Computed values

GAM predicts that a Hf dopant on a Nb site in niobium vanadium antimonide (NbVSb₄) (space group Cm, No. 8) (1 in 6) (remark: doubtful: it includes the strain energy of another functional's geometry) has an energy of substitution of -0.09 eV.
DFT (PBEsol) predicts that a Sb dopant on a P site in Rh₄SiP (space group R3̄m, No. 166) (1 in 4) has an energy of substitution of 2.27 eV.
HSE06 hybrid DFT gives an In dopant on a Mg site (2-fold site) in BaMg₅Au₂ intermetallic (space group Immm, No. 71) (1 in 20) (remark: doubtful: it includes the strain energy of another functional's geometry) an energy of substitution of -0.20 eV.
SCAN+rVV10 predicts that a Sb dopant on a Se site (site 2 of 3) in ZrMoSe₃Te (space group P3m1, No. 156) (1 in 12) (remark: doubtful: it includes the strain energy of another functional's geometry) has an energy of substitution of 1.60 eV.
HSE06 hybrid DFT predicts that Zr substituting for Hf in Hf2V3Fe (space group R-3m) (1 in 8) (remark: doubtful: it includes the strain energy of another functional's geometry) has an energy of substitution of 0.14 eV.
DFT (PBEsol) gives a P dopant on a S site (site 1 of 4) in Li₂CoGeS₄ (space group Pc, No. 7) (1 in 16) (remark: doubtful: the cell isn't fully relaxed) an energy of substitution of 1.95 eV.
MACE-MPA-0 (machine-learned potential) gives a Cl dopant on a C site (site 1 of 2) in Ti₅C₄O (space group R3̄m, No. 166) (1 in 16) an energy of substitution of 1.55 eV.
HSE06 hybrid DFT predicts that an Ag dopant on a Rh site (site 1 of 3) in ordered LaRh₂Ge₁.₅Si₀.₅ (space group P4̄m2, No. 115) (1 in 16) has an energy of substitution of 2.15 eV.